Simulation summary

Within r2SCAN+rVV10, polar orthorhombic (Pca21) Hf0.5Zr0.5O2 with Sr on 3.12% of the cation sites and compensating vacancies on 1.56% of the O sites ((001) film at +2% biaxial strain, one quasi-random Zr16Hf15SrO63 cell) is found to have a mean biaxial stress (tension positive) of 7.9 GPa. Si$_{Y}$–Ge$_{Y}$ in C-type Y$_{2}$O$_{3}$ (charge +1, spin 1/2, on the Y site with 6 O at a mean 2.28 Å and the Y site with 6 O at a mean 2.28 Å, about C1 symmetry, nucleus: O with 1 Ge at 1.85 Å and 3 Y at 2.36 to 2.48 Å, 1.85 Å from the atom with the most spin) was studied in HSE06 hybrid DFT (remark: this charge is never the stable one), where its p-projected spin magnetization within the atom's PAW sphere equals 0.043 electrons.